dissociation of adsorbed AlH3(N(CH3)3) into adsorbed AlH3 and adsorbed N(CH3)3 on Al/Ru-terminated RuAl(110) was studied in rev-vdW-DF2 (remark: it probably has a faster way to split), where its TS Al···N distance (bond cleavage) equals 3.63 Å, its magnitude of the imaginary vibrational wavenumber at the saddle point, slab kept rigid equals 98 cm-1, its net Bader charge of the adsorbate at the transition state equals 0.53 e and its ZPE difference between transition state and initial state equals -0.09 eV.